Simulation summary

compound & symmetry & system & method & result \\
\hline
Sn$_{6}$B$_{3}$O$_{9}$BrCl$_{2}$ & R3 & - & MGGAC & CBM effective mass 0.90 mₑ \\
CaZn3Ga & I4mm & (100) surface, 6.3 Å film & MACE-MPA-0 (machine-learned potential) & surface energy γ 0.82 J/m² \\